Computed values

crystal  case  functional  remark  electron affinity (from the bulk band edge, face with the higher vacuum level) [eV]  electron affinity (from the bulk band edge, face with the lower vacuum level) [eV]
free-standing (011) slab of antipolar orthorhombic (Pbca) Hf$_{0.5}$Zr$_{0.5}$O$_{2}$ with 8 cation layers  bare slab with cations ordered in alternating Hf and Zr planes, Miller indices for a 10.0 × 5.2 × 5.1 Å cell  r2SCAN+rVV10  not checked against measurements; the k-mesh can miss a band edge  2.47  2.42